Simulation summary

At the r2SCAN meta-GGA level, Pd$_{4}$YSr (F-43m, cubic) shows a real dielectric function ε$_{1}$(633 nm) of -7.2 and an Im(ε) at 633 nm of 17. According to r2SCAN meta-GGA, RhNbTiHf (P4mm, tetragonal) has a real dielectric function ε$_{1}$(633 nm) of -7.1 and an Im(ε) at 633 nm of 20. According to r2SCAN meta-GGA, TaNb2B6 (P6/mmm) has a real dielectric function ε$_{1}$(633 nm) of -14 and an Im(ε) at 633 nm of 20. According to r2SCAN meta-GGA, Sr2Sn3 (Immm) has a real dielectric function ε$_{1}$(633 nm) of 0.79 and an Im(ε) at 633 nm of 8.5. According to r2SCAN meta-GGA, Zr3Fe2Zn3 (P-62m) has a real dielectric function ε$_{1}$(633 nm) of -4.3 and an Im(ε) at 633 nm of 21. At the r2SCAN meta-GGA level, NiCa$_{2}$C$_{2}$ (C2/c, monoclinic) shows a real dielectric function ε$_{1}$(633 nm) of 4.8 and an Im(ε) at 633 nm of 3.4. At the r2SCAN+rVV10 level, Ca2ScHfSb4 (P2/m) shows a real dielectric function ε$_{1}$(633 nm) of 1.2 and an Im(ε) at 633 nm of 12. According to r2SCAN meta-GGA, Al$_{2}$Pd$_{4}$Ba$_{3}$ (C2/m, monoclinic) has a real dielectric function ε$_{1}$(633 nm) of -4.8 and an Im(ε) at 633 nm of 9.7. At the r2SCAN meta-GGA level, LaNi3Cu2 (Cmmm) shows a real dielectric function ε$_{1}$(633 nm) of -8.2 and an Im(ε) at 633 nm of 25. According to r2SCAN meta-GGA, InAuPdHf (F-43m, cubic) has a real dielectric function ε$_{1}$(633 nm) of -1.9 and an Im(ε) at 633 nm of 12. At the r2SCAN meta-GGA level, Al$_{5}$CuNiSr (Imm2, orthorhombic) shows a real dielectric function ε$_{1}$(633 nm) of 4.5 and an Im(ε) at 633 nm of 26. At the r2SCAN meta-GGA level, NiSmSi$_{2}$ (Cmcm, orthorhombic) shows a real dielectric function ε$_{1}$(633 nm) of 3.2 and an Im(ε) at 633 nm of 18. At the r2SCAN meta-GGA level, ScNbSi (I4/mmm) shows a real dielectric function ε$_{1}$(633 nm) of 2.0 and an Im(ε) at 633 nm of 20. At the r2SCAN meta-GGA level, ZnNiSr (P-6m2, hexagonal) shows a real dielectric function ε$_{1}$(633 nm) of -4.5 and an Im(ε) at 633 nm of 15. According to r2SCAN meta-GGA, Zn$_{5}$Rh$_{6}$Ta (Cmmm, orthorhombic) has a real dielectric function ε$_{1}$(633 nm) of 3.5 and an Im(ε) at 633 nm of 21. At the r2SCAN meta-GGA level, ordered Hf$_{0.625}$Zr$_{0.375}$ (Pmm2, orthorhombic) shows a real dielectric function ε$_{1}$(633 nm) of 2.1 and an Im(ε) at 633 nm of 31. At the r2SCAN meta-GGA level, Au5Sn (P-1) shows a real dielectric function ε$_{1}$(633 nm) of -18 and an Im(ε) at 633 nm of 13. According to r2SCAN+rVV10, La$_{6}$AsSe$_{5}$ (C2/m, monoclinic) has a real dielectric function ε$_{1}$(633 nm) of 0.61 and an Im(ε) at 633 nm of 2.1. At the r2SCAN meta-GGA level, ZnRhBa (P-6m2, hexagonal) shows a real dielectric function ε$_{1}$(633 nm) of 1.7 and an Im(ε) at 633 nm of 16. According to r2SCAN meta-GGA, Cd$_{4}$Pt$_{2}$Ba (P4$_{2}$/mnm, tetragonal) has a real dielectric function ε$_{1}$(633 nm) of -9.4 and an Im(ε) at 633 nm of 18. According to r2SCAN meta-GGA, GaPt$_{3}$Mg$_{2}$ (R-3m, rhombohedral) has a real dielectric function ε$_{1}$(633 nm) of -4.4 and an Im(ε) at 633 nm of 21. According to r2SCAN meta-GGA, AuAgCuMg (P4/nmm, tetragonal) has a real dielectric function ε$_{1}$(633 nm) of -16 and an Im(ε) at 633 nm of 4.6. According to r2SCAN meta-GGA, Y2NiPt (Pmc21) has a real dielectric function ε$_{1}$(633 nm) of -1.7 and an Im(ε) at 633 nm of 19. At the r2SCAN meta-GGA level, AuCu$_{4}$Pt (Immm, orthorhombic) shows a real dielectric function ε$_{1}$(633 nm) of -9.5 and an Im(ε) at 633 nm of 23.